Simulation summary

## gas-phase reaction Al(tBu)3 + HF → Al(tBu)2F + isobutane
ωB97M(2)//PBE0-D3(BJ) results
remark: not checked against measurements; the reactants first form a complex; the barrier from the reactants' complex may be much higher
one-step activation enthalpy at 298 K relative to the separated reactants: -25.1 kJ/mol

## formation of RuH(C₆H₆)(OH) from Ru(C₆H₆) and H₂O by gas-phase oxidative addition
PW6B95-D3(BJ)//ωB97X-D3(BJ) (ωB97X-V for some structures) results
remark: the same calculation in ωB97M-V missed its lab check on activation energies
H(TS) − H(separated reactants) at 298 K on the triplet (S = 1) surface: 43.2 kJ/mol

## gas-phase reaction TiCp2HMe → TiCp2 + CH4
PBE0-D3(BJ) results
remark: not checked against measurements; the products need a change of spin
single-step barrier height in enthalpy at 298 K: 55.6 kJ/mol
one-step entropy change on activation at 298 K and 1 bar: -9 J/(mol K)

## the gas-phase reaction Ti(OiPr)4 + H2S → Ti(OiPr)3(SH) + iPrOH
ωB97M-V//PBE0-D3(BJ) results
remark: not checked against measurements; the saddle lies below the separated products; the barrier from the reactants' complex may be much higher
one-step activation enthalpy at 298 K relative to the separated reactants: 31.6 kJ/mol
ΔG‡ (298 K, 1 bar), one step, relative to separated reactants: 81 kJ/mol
ΔG‡ (500 K, 1 bar), one step, relative to separated reactants: 115 kJ/mol
ΔG‡ (700 K, 1 bar), one step, relative to separated reactants: 148 kJ/mol

## gas-phase reaction WCl4 + NH3 → WCl3(NH2) + HCl
CCSD(T)//PBE0-D3(BJ) results
remark: not checked against measurements; the barrier from the reactants' complex may be much higher
one-step activation enthalpy at 298 K relative to the separated reactants: 45.6 kJ/mol

## gas-phase protolysis CoCp(CO)2 + HI → CoI(CO)2 + CpH
PBE0-D3(BJ)//ωB97X-D3(BJ) results
remark: the same calculation in ωB97M-V missed its lab check on activation energies
activation enthalpy ΔH‡ at 298 K for the singlet pathway from isolated reactants: 78.0 kJ/mol

## gas-phase reaction ScCl3 + H2O → ScCl2(OH) + HCl
PBE0-D3(BJ)//ωB97M-V results
remark: not checked against measurements; the saddle lies below the separated products; the reactants first form a complex; a lower saddle may have been missed; the barrier from the reactants' complex may be much higher
one-step activation enthalpy at 298 K relative to the separated reactants: -28.0 kJ/mol

## gas-phase reaction Al(C2H5)2(acac) → AlH(C2H5)(acac) + C2H4, acac: acetylacetonate
optB88-vdW//PBE0-D3(BJ) results
remark: the same calculation in ωB97M-V missed its lab check on main-group barriers
activation enthalpy of an individual reaction step at 298 K: 202.3 kJ/mol

## the gas-phase reaction Al(Me-amd)(CH3)2 → Al(CH3NC(CH2)NCH3)(CH3) + CH4, Me-amd: N,N'-dimethylacetamidinate
r2SCAN-D4//PBE0-D3(BJ) results
remark: the same calculation in ωB97M-V missed its lab check on main-group barriers
activation enthalpy of an individual reaction step at 298 K: 234.9 kJ/mol

## the gas-phase reaction Ta(OtBu)5 + NH3 → Ta(NH2)(OtBu)4 + tBuOH
PBE0-D3(BJ) results
remark: not checked against measurements; the saddle lies below the separated products; the barrier from the reactants' complex may be much higher
one-step activation enthalpy at 298 K relative to the separated reactants: 10.9 kJ/mol
ΔS‡ (298 K, 1 bar), one step, relative to separated reactants: -171 J/(mol K)

## gas-phase reaction Bi(NMe2)3 + H2O → Bi(NMe2)2(OH) + HNMe2
PBE0-D3(BJ) results
remark: not checked against measurements; the barrier from the reactants' complex may be much higher
one-step activation enthalpy at 298 K relative to the separated reactants: -7.1 kJ/mol
ΔS‡ (298 K, 1 bar), one step, relative to separated reactants: -147 J/(mol K)

## formation of MoHClI₄ from MoI₄ and HCl by gas-phase oxidative addition
ωB97M-V//ωB97X-D3(BJ) results
remark: this method missed its lab check on activation energies
activation enthalpy ΔH‡ at 298 K for the singlet pathway from isolated reactants: 149.5 kJ/mol

## the gas-phase reaction Zr(NHMe)(NMe2)3 → ZrH(NMe2)3 + HN=CH2
PBE0-D3(BJ) results
remark: not checked against measurements; the saddle lies below the separated products
single-step barrier height in enthalpy at 298 K: 181.8 kJ/mol
one-step entropy change on activation at 298 K and 1 bar: -19 J/(mol K)

## gas-phase reaction SiCl3OCH(CH2N(CH3)2)(CH3) → CH3N(CH3)CH2CHCH2 + SiCl3OH
PBE0-D3(BJ) results
remark: the same calculation in ωB97M-V missed its lab check on main-group barriers
activation enthalpy of an individual reaction step at 298 K: 223.5 kJ/mol
activation entropy of an individual reaction step at 298 K and 1 bar: 6 J/(mol K)

## gas-phase reaction SiMe3(OMe) + HF → SiMe3F + MeOH
r2SCAN-D4//PBE0-D3(BJ) results
remark: not checked against measurements; the barrier from the reactants' complex may be much higher
one-step activation enthalpy at 298 K relative to the separated reactants: 59.9 kJ/mol

## gas-phase reaction Y(OEt)3 + H2O → Y(OH)(OEt)2 + EtOH
CCSD(T)//PBE0-D3(BJ) results
remark: not checked against measurements; the saddle lies below the separated products; the reactants first form a complex; the barrier from the reactants' complex may be much higher
one-step activation enthalpy at 298 K relative to the separated reactants: -78.8 kJ/mol

## gas-phase reaction Al(CH3CH(CH2)CH3)Cl2 → AlHCl2 + CH3C(CH2)CH3
rev-vdW-DF2//PBE0-D3(BJ) results
remark: the same calculation in ωB97M-V missed its lab check on main-group barriers; the saddle lies below the separated products
activation enthalpy of an individual reaction step at 298 K: 100.4 kJ/mol

## the gas-phase reaction SiH3Me → SiH2 + CH4
ωB97M(2)//PBE0-D3(BJ) results
remark: the same calculation in ωB97M-V missed its lab check
single-step barrier height in enthalpy at 298 K: 307.2 kJ/mol

## gas-phase reaction GeH3(iBu) → GeH2 + isobutane
ωB97M(2)//PBE0-D3(BJ) results
remark: the same calculation in ωB97M-V missed its lab check
single-step barrier height in enthalpy at 298 K: 251.1 kJ/mol

## gas-phase reaction Ta(NMe2)5 → TaH(NMe2)4 + MeN=CH2
ωB97M(2)//PBE0-D3(BJ) results
remark: not checked against measurements; the saddle lies below the separated products
single-step barrier height in enthalpy at 298 K: 152.0 kJ/mol

## gas-phase reaction MoOBr4 + H2 → Mo(O)HBr3 + HBr
r2SCAN-D4//PBE0-D3(BJ) results
remark: not checked against measurements
one-step activation enthalpy at 298 K relative to the separated reactants: 112.9 kJ/mol

## gas-phase reaction TaEt5 + NH3 → TaEt4(NH2) + C2H6
ωB97M(2)//PBE0-D3(BJ) results
remark: not checked against measurements; the barrier from the reactants' complex may be much higher
one-step activation enthalpy at 298 K relative to the separated reactants: 42.0 kJ/mol

## gas-phase reaction ZrCp(NMe2)3 + NH3 → ZrCp(NH2)(NMe2)2 + HNMe2
ωB97M(2)//PBE0-D3(BJ) results
remark: not checked against measurements; the barrier from the reactants' complex may be much higher
one-step activation enthalpy at 298 K relative to the separated reactants: 24.6 kJ/mol

## the gas-phase reaction Zn(iPr)2 + HF → Zn(iPr)F + C3H8
ωB97M(2)//PBE0-D3(BJ) results
remark: not checked against measurements; the barrier from the reactants' complex may be much higher
one-step activation enthalpy at 298 K relative to the separated reactants: 36.0 kJ/mol

## addition channel of the gas-phase MoOCl₄ + SiH₂Cl₂ reaction leading to Mo(SiH₂ClO)Cl₅
ωB97M-V//ωB97X-D3(BJ) results
remark: not checked against measurements
activation enthalpy ΔH‡ at 298 K for the singlet pathway from isolated reactants: 115.3 kJ/mol

## gas-phase reaction Hf(NEtMe)4 + HF → HfF(NEtMe)3 + HNEtMe
ωB97M-V//PBE0-D3(BJ) results
remark: not checked against measurements; the reactants first form a complex; a lower saddle may have been missed; the barrier from the reactants' complex may be much higher
one-step activation enthalpy at 298 K relative to the separated reactants: -47.5 kJ/mol
ΔG‡ (298 K, 1 bar), one step, relative to separated reactants: -1 kJ/mol
ΔG‡ (500 K, 1 bar), one step, relative to separated reactants: 31 kJ/mol
ΔG‡ (700 K, 1 bar), one step, relative to separated reactants: 63 kJ/mol

## the gas-phase reaction Hf(CH3O)3Cp + Si(OH)(CH3)(OSiH3)2 → Hf(OSi(CH3)(OSiH3)2)(CH3O)2Cp + CH3OH, second reactant: a molecular model of a silanol beside a methyl; surface modeled: a low-k organosilicate
ωB97M-V//ωB97X-D3(BJ) results
remark: not checked against measurements; the saddle lies below the separated products
activation enthalpy ΔH‡ at 298 K for the singlet pathway from isolated reactants: -55.9 kJ/mol

## the gas-phase reaction SiMe3(OMe) + H2O → SiMe3(OH) + MeOH
PBE0-D3(BJ) results
remark: not checked against measurements; the barrier from the reactants' complex may be much higher
one-step activation enthalpy at 298 K relative to the separated reactants: 116.8 kJ/mol
ΔS‡ (298 K, 1 bar), one step, relative to separated reactants: -160 J/(mol K)

## gas-phase reaction CH2NH → HCN + H2
r2SCAN+rVV10//PBE0-D3(BJ) results
remark: the same calculation in ωB97M-V missed its lab check on main-group barriers
activation enthalpy of an individual reaction step at 298 K: 382.7 kJ/mol

## gas-phase reaction SnF4 + H2O → SnF3(OH) + HF
CCSD(T)//PBE0-D3(BJ) results
remark: not checked against measurements; the saddle lies below the separated products; the reactants first form a complex; the barrier from the reactants' complex may be much higher
one-step activation enthalpy at 298 K relative to the separated reactants: -1.0 kJ/mol

## gas-phase reaction Si(CH3)3(OCH3) + SiH(NH2)3 → SiH(CH3)3 + Si(NH2)3(OCH3), second reactant: a molecular model of a hydride on nitride; surface modeled: silicon nitride
ωB97M-V//ωB97X-D3(BJ) results
remark: not checked against measurements
activation enthalpy ΔH‡ at 298 K for the singlet pathway from isolated reactants: 103.7 kJ/mol

## gas-phase reaction Hf(OMe)3(OEt) → Hf(OH)(OMe)3 + C2H4
CCSD(T)//PBE0-D3(BJ) results
remark: not checked against measurements
single-step barrier height in enthalpy at 298 K: 279.6 kJ/mol